Q: What does PBE give for AgC2ZnZr (I-4m2, tetragonal)?
A: The lattice constant a is 4.057 Å, the unit-cell edge length c is 11.63 Å, the crystallographic density Dx is 5.004 g/cc, the average nearest-neighbor distance is 2.130 Å, the distance from zinc to the closest atom in its first coordination shell is 2.187 Å and the first-shell Zn bond distance (max.) is 2.187 Å.

Q: What does PBE give for AgCu2Ni (F-43m, cubic) (at p = 10 GPa)?
A: The lattice constant a is 5.830 Å, the crystallographic density Dx is 9.842 g/cc and the average nearest-neighbor distance is 2.525 Å.

Q: What does PBE give for ordered Hf0.5Zr0.5C (R-3m, rhombohedral)?
A: The lattice constant a is 3.309 Å, the unit-cell edge length c is 16.20 Å, the crystallographic density Dx is 9.525 g/cc, the average nearest-neighbor distance is 2.334 Å, the distance from carbon to the closest atom in its first coordination shell is 2.328 Å and the first-shell C bond distance (max.) is 2.351 Å.

Q: What does PBE give for PtNi2 (I4/mmm) (+1.6% uniaxial strain along [110])?
A: The lattice constant a is 2.701 Å, the unit-cell edge length c is 10.42 Å, the crystallographic density Dx is 13.65 g/cc, the average nearest-neighbor distance is 2.514 Å, the distance from nickel to the closest atom in its first coordination shell is 2.458 Å and the first-shell Ni bond distance (max.) is 2.701 Å.

Q: What does PBE+U give for CaCr2Si2O8 (P-3c1)?
A: The lattice constant a is 5.172 Å and the unit-cell edge length c is 15.83 Å.

Task: estimate the PBEsol result for Al2GaInO6 (R3, rhombohedral) ((0001) in-plane biaxial strain of -2.4%).
Answer: lattice constant a 4.900 Å, unit-cell edge length c 13.57 Å, crystallographic density Dx 5.907 g/cc, average nearest-neighbor distance 1.886 Å, distance from aluminum to the closest atom in its first coordination shell 1.850 Å and first-shell Al bond distance (max.) 1.970 Å

Task: estimate the PBEsol result for C4Hf3NZr2 (R3m, rhombohedral).
Answer: lattice constant a 3.265 Å, unit-cell edge length c 39.90 Å, crystallographic density Dx 10.55 g/cc and average nearest-neighbor distance 2.284 Å

Task: estimate the PBE+U result for Ni3O7Sr2Y (Pmm2, orthorhombic).
Answer: lattice constant a 3.764 Å, unit cell dimension b 3.946 Å and unit-cell edge length c 11.32 Å

Task: estimate the r2SCAN result for MoO6Te (P4/mbm, tetragonal).
Answer: lattice constant a 5.212 Å, unit-cell edge length c 7.558 Å, crystallographic density Dx 5.169 g/cc and average nearest-neighbor distance 1.894 Å

Task: estimate the PBE result for CaCu2O2 (I41/amd, tetragonal) ((001) in-plane biaxial strain of +2%).
Answer: lattice constant a 5.445 Å, unit-cell edge length c 9.375 Å, crystallographic density Dx 4.760 g/cc, average nearest-neighbor distance 1.935 Å, distance from copper to the closest atom in its first coordination shell 1.856 Å and first-shell Cu bond distance (max.) 1.856 Å

Task: estimate the r2SCAN+rVV10 result for Sn3Pb3C4Ge2 (P3m1).
Answer: lattice constant a 3.662 Å, unit-cell edge length c 21.86 Å, crystallographic density Dx 7.660 g/cc and average nearest-neighbor distance 2.296 Å

Task: estimate the r2SCAN result for As6GaIn5 (P-4m2, tetragonal) (at p = 0.5 GPa).
Answer: lattice constant a 4.254 Å, unit-cell edge length c 18.09 Å, crystallographic density Dx 5.548 g/cc, average nearest-neighbor distance 2.596 Å, distance from indium to the closest atom in its first coordination shell 2.627 Å and first-shell In bond distance (max.) 2.633 Å

Q: What does PBEsol give for Co6GeSiTa (P-6, hexagonal) (ferromagnetically ordered)?
A: The lattice constant a is 6.703 Å, the unit-cell edge length c is 2.647 Å, the crystallographic density Dx is 10.24 g/cc and the average nearest-neighbor distance is 2.381 Å.

Task: estimate the r2SCAN result for Cu2InAlO4 (P-3m1).
Answer: lattice constant a 3.067 Å, unit-cell edge length c 11.54 Å, crystallographic density Dx 5.880 g/cc and average nearest-neighbor distance 1.897 Å

Q: What does PBEsol give for HfRh3 (Pm-3m)?
A: The lattice constant a is 3.889 Å, the crystallographic density Dx is 13.76 g/cc, the average nearest-neighbor distance is 2.750 Å, the distance from rhodium to the closest atom in its first coordination shell is 2.750 Å and the first-shell Rh bond distance (max.) is 2.750 Å.
In the lab, it shows a = 3.916 Å (Cu3Au type).

Task: estimate the PBE result for S (Pm-3m, cubic) (uniaxially strained by +1.5% along [111]) (remark: doubtful: the k-mesh, or the interpolation on it, may be too coarse).
Answer: lattice constant a 2.577 Å, crystallographic density Dx 3.111 g/cc, average nearest-neighbor distance 2.577 Å, distance from sulfur to the closest atom in its first coordination shell 2.577 Å, first-shell S bond distance (max.) 2.577 Å and strain averaged over the two transverse directions -0.763 %
Experiment gives unstrained S (octahedral (orthorhombic), Fddd) a density of 2.07 g/cm³ (273 K).

Task: estimate the PBEsol result for a sheet of InBiPBr.
Answer: lattice constant a 4.004 Å, average nearest-neighbor distance 2.805 Å, separation of the outermost nuclei along the surface normal 4.885 Å, distance from phosphorus to the closest atom in its first coordination shell 2.731 Å and first-shell P bond distance (max.) 2.873 Å

Task: estimate the PBEsol result for rutile O2Ti.
Answer: lattice constant a 4.594 Å, unit-cell edge length c 2.943 Å, crystallographic density Dx 4.270 g/cc and average nearest-neighbor distance 1.944 Å
Experimentally, it has a = 4.594, c = 2.959 Å (rutile) and a density of 4.26 g/cm³ (rutile, specific gravity).

Q: What does PBEsol give for ordered Sn0.25Si0.75O2 (C2, monoclinic)?
A: The lattice constant a is 7.217 Å, the unit cell dimension b is 7.179 Å, the unit-cell edge length c is 7.237 Å, the crystallographic density Dx is 2.932 g/cc, the average nearest-neighbor distance is 1.651 Å and the cell angle beta (conventional cell) is 90.40 deg.

Q: What does PBEsol give for Ba2SbNbTe6 (P-3m1) (at 2 GPa)?
A: The lattice constant a is 7.451 Å, the unit-cell edge length c is 6.556 Å, the crystallographic density Dx is 6.611 g/cc, the average nearest-neighbor distance is 3.002 Å, the distance from tellurium to the closest atom in its first coordination shell is 2.806 Å and the first-shell Te bond distance (max.) is 2.909 Å.

Task: estimate the PBEsol result for ordered Mg0.5Cd0.5Te (I-42d, tetragonal) (uniaxially strained by +1% along [001]).
Answer: lattice constant a 6.431 Å, unit-cell edge length c 13.08 Å, crystallographic density Dx 4.812 g/cc, average nearest-neighbor distance 2.794 Å, distance from tellurium to the closest atom in its first coordination shell 2.788 Å and first-shell Te bond distance (max.) 2.814 Å

Task: estimate the PBEsol result for CaF2Na2O (P4/mmm, tetragonal) ((001) in-plane biaxial strain of -1%).
Answer: lattice constant a 4.600 Å, unit-cell edge length c 4.571 Å, crystallographic density Dx 2.404 g/cc, average nearest-neighbor distance 2.285 Å, distance from oxygen to the closest atom in its first coordination shell 2.285 Å and first-shell O bond distance (max.) 2.300 Å

Q: What does LDA give for h-MgO (P63/mmc, hexagonal) (P63/mmc starting geometry)?
A: The lattice constant a is 3.456 Å, the unit-cell edge length c is 4.139 Å, the crystallographic density Dx is 3.127 g/cc, the average nearest-neighbor distance is 1.995 Å and the minimum nearest-neighbour distance for Mg is 1.995 Å.
When MgO (periclase, Fm-3m) is measured, the density is 3583 kg/m³.

Task: estimate the r2SCAN result for AgCuZr4 (C2/m, monoclinic) (uniaxially strained by +1.5% along [010]).
Answer: lattice constant a 11.85 Å, unit cell dimension b 3.298 Å, unit-cell edge length c 6.524 Å, crystallographic density Dx 7.262 g/cc, average nearest-neighbor distance 2.913 Å and distance from zirconium to the closest atom in its first coordination shell 2.891 Å